| crystal | theory | remark | result |
|---|---|---|---|
| vertical ZrSSe/SiH heterostructure of monolayers | r²SCAN+rVV10 with HSE06 band edges | unreliable, as it has next to no gap | barrier height for electrons going from SiH to ZrSSe -2.29 eV |
| vertical MoS2/MoO3 heterostructure of monolayers | r²SCAN+rVV10 with HSE06 band edges | unreliable, as it has next to no gap | barrier height for electrons going from MoO3 to MoS2 1.50 eV |
| HfSeS on Mo0.5W0.5Te2 | r²SCAN+rVV10 with HSE06 band edges | - | barrier height for electrons going from Mo0.5W0.5Te2 to HfSeS -1.02 eV |
| GeI2 on phosphorene | r²SCAN+rVV10 with HSE06 band edges | - | barrier height for electrons going from phosphorene to GeI2 0.228 eV |
| ZrSSe on Mo0.5W0.5Se2 | r²SCAN+rVV10 with HSE06 band edges | - | barrier height for electrons going from Mo0.5W0.5Se2 to ZrSSe -1.21 eV |
| vertical WTeS/PtSeTe heterostructure of monolayers | r²SCAN+rVV10 with HSE06 band edges | - | barrier height for electrons going from PtSeTe to WTeS -0.558 eV |
| vertical WSeS/MoS2 heterostructure of monolayers | r²SCAN+rVV10 with HSE06 band edges | - | barrier height for electrons going from MoS2 to WSeS 0.158 eV |
| vertical MoS2/PtSe2 heterostructure of monolayers | r²SCAN+rVV10 with HSE06 band edges | - | barrier height for electrons going from PtSe2 to MoS2 -0.0315 eV |
| vertical MoSe2/WTeSe heterostructure of monolayers | r²SCAN+rVV10 with HSE06 band edges | - | barrier height for electrons going from WTeSe to MoSe2 0.0892 eV |
| ZrSSe on PtS2 | r²SCAN+rVV10 with HSE06 band edges | - | barrier height for electrons going from PtS2 to ZrSSe -0.669 eV |
| vertical PtSeS/PdS2 heterostructure of monolayers | r²SCAN+rVV10 with HSE06 band edges | - | barrier height for electrons going from PdS2 to PtSeS -0.484 eV |